{"formula": "gamma-magnesium orthogermanate", "case": "under biaxial strain of +1% in the (001) plane", "xc": "GGA-PBEsol", "εs": 9}